Within PET-OMat-S (machine-learned potential), LaYAuPd (space group F-43m) is found to have a lowest optical-branch frequency at the BZ center (negative for an imaginary mode) of 23.53 cm⁻¹.

Mg4ZnO5 (space group R-3m) was studied in DFT-LDA, where its electron band mass equals 0.35 m_e.